r2SCAN+rVV10 fit to orders, Monte Carlo gives 1T-CrTe2 in P-3m1 (transition: Curie) a T_C from J_ij fitted to energies of spin configurations of 427 K. Experimentally, it has a Curie temperature of 187 K (1T, CVD-grown flake about 130 nm thick, magneto-transport and RMCD).